First-principles data

compound	symmetry	theory	result
monoclinic KMnPuTe3	P2_1/m	r2SCAN+rVV10	nearest neighbours (Mn–Te) 2.68 Å; nearest neighbours (Pu–Te) 3.11 Å; nearest neighbours (K–Te) 3.50 Å
Sm2Pt3Ge5	Ibam	r2SCAN	nearest neighbours (Pt–Ge) 2.43 Å; nearest neighbours (Sm–Ge) 3.03 Å
trigonal CsTlCrCl6	P312	r2SCAN+U+rVV10	nearest neighbours (Cr–Cl) 2.35 Å; nearest neighbours (Tl–Cl) 2.82 Å; nearest neighbours (Cs–Cl) 3.42 Å
hexagonal Ba3LuPd2O9	P6_3/mmc	r2SCAN	nearest neighbours (Pd–O) 1.96 Å; nearest neighbours (Lu–O) 2.14 Å; nearest neighbours (Ba–O) 2.92 Å
cubic Fr2LiEuI6	Fm-3m	r2SCAN+rVV10	nearest neighbours (Li–I) 2.92 Å; nearest neighbours (Eu–I) 3.08 Å; nearest neighbours (Fr–I) 4.24 Å
triclinic SiO2 (silica)	P1	r2SCAN	nearest neighbours (Si–O) 1.61 Å
ScMg2Rh2	Cmmm	r2SCAN	nearest neighbours (Mg–Rh) 2.69 Å; nearest neighbours (Sc–Rh) 2.74 Å
monoclinic Rb2Cu2AuBr6	C2/m	r2SCAN+rVV10	nearest neighbours (Cu–Br) 2.32 Å; nearest neighbours (Au–Br) 2.60 Å; nearest neighbours (Rb–Br) 3.41 Å
triclinic MgCrP2O7	P-1	r2SCAN+U	nearest neighbours (P–O) 1.50 Å; nearest neighbours (Cr–O) 2.01 Å; nearest neighbours (Mg–O) 2.03 Å
orthorhombic Cu6Au5Sb	Immm	r2SCAN	nearest neighbours (Cu–Au) 2.65 Å; nearest neighbours (Cu–Sb) 2.75 Å
orthorhombic PuRe2SiC	Cmcm	r2SCAN	nearest neighbours (Re–C) 1.95 Å; nearest neighbours (Re–Si) 2.47 Å; nearest neighbours (Pu–C) 2.73 Å
monoclinic NaTl2UCl6	C2/m	r2SCAN+U	nearest neighbours (U–Cl) 2.75 Å; nearest neighbours (Na–Cl) 2.77 Å; nearest neighbours (Tl–Cl) 3.24 Å